Simulation summary

Q: What does r2SCAN meta-GGA give for U-site Ta in orthorhombic MoUB₄ (Cmmm, orthorhombic) (1 in every 4 substituted) (remark: doubtful)?
A: The total magnetization of the cell is 3.657 μ_B.

Q: What does DFT (PBEsol) give for O-site P (site 4 of 4) in barytocalcite CaBaC₂O₆ (1 in every 24 substituted) (remark: doubtful: the cell isn't fully relaxed)?
A: The total magnetization of the cell is 1 μ_B and the largest local spin magnetic moment μ_spin is 0.221 μ_B.